Computed values

crystal	symmetry	case	theory	remark	binding energy to the dislocation (positive if they attract, Fermi level 0.1 eV above the valence band) [eV]	binding energy to the dislocation (positive if they attract, Fermi level 0.98 eV above the valence band) [eV]
cubic Si	Fd3̄m, No. 227	nickel replacing silicon at the Shockley partial of 90° character, Burgers vector 1/6⟨112⟩, line along ⟨110⟩, glide plane (111), core structure: glide set, with the single-period reconstruction, one defect per 15.4 Å of line	HSE06 on r²SCAN geometries	the same calculation in r2SCAN missed its lab check; the clean core has a lower form, which was corrected for	1.78	1.66